Simulation summary

- amorphous indium gallium zinc oxide with an atomic ratio of In:Ga:Zn = 4:2:3, O vacancy holding one H (charge -1; with two electrons trapped on metals): DFT-r2SCAN (remark: not checked against measurements; a learned potential made the glass; with the core hole its sign may differ; most sites may ionize in a larger cell; some sites include a lasting rearrangement of the glass; most sites are probably less stable than at charge +1) scatter (1σ) of the initial-state O 1s binding-energy shift (among 23 sites, each averaged over the O within 4 Å of the defect, relative to the same atoms without it) 0.08 eV
- amorphous indium gallium zinc oxide with an atomic ratio of In:Ga:Zn = 3:1:1, O vacancy holding two H (charge +2): DFT-r2SCAN (remark: not checked against measurements; a learned potential made the glass; with the core hole its sign may differ; some sites include a lasting rearrangement of the glass) scatter (1σ) of the initial-state O 1s binding-energy shift (among 8 sites, each averaged over the O other than a hydroxyl's within 4 Å of the defect, relative to the same atoms without it) 0.10 eV
- amorphous indium gallium zinc oxide with an atomic ratio of In:Ga:Zn = 10:1:1, O vacancy holding two H (charge +2): DFT-r2SCAN (remark: not checked against measurements; a learned potential made the glass; with the core hole its sign may differ; some sites include a lasting rearrangement of the glass) scatter (1σ) of the initial-state O 1s binding-energy shift (among 7 sites, each averaged over the O other than a hydroxyl's within 4 Å of the defect, relative to the same atoms without it) 0.06 eV
- amorphous indium gallium zinc oxide with an atomic ratio of In:Ga:Zn = 1:3:2, interstitial H (charge -1; with two electrons trapped on metals): DFT-r2SCAN (remark: not checked against measurements; a learned potential made the glass; with the core hole its sign may differ; some sites may ionize in a larger cell; some sites include a lasting rearrangement of the glass; most sites are probably less stable than at charge +1) scatter (1σ) of the initial-state O 1s binding-energy shift (among 33 sites, each averaged over the O other than a hydroxyl's within 4 Å of the defect, relative to the same atoms without it) 0.09 eV